Calculated properties

| Compound | Space group | Method | Remark | ΔH_mix relative to Cs2RbIrH6 (Fm-3m) and K2RbIrH6 (Fm-3m) [meV atom⁻¹] |
|---|---|---|---|---|
| CsKRbIrH6 | F-43m | r2SCAN+D3(BJ)-ATM | doubtful: the cell and its end members may not have kept one structure | 9.278 |